Simulation summary

r2SCAN+U predicts that Ba2NiO4 in I4/mmm has an unscreened intraband plasma energy of 2.27 eV, a minimum unscreened plasma energy over polarizations of 1.50 eV, a first (lowest) plasmon energy of 19.67 eV, a solar absorptance of an opaque sample of 72 %, a daylight transmission at 10 nm thickness of 67 % and a bandwidth of hyperbolic dispersion of 0.01 eV.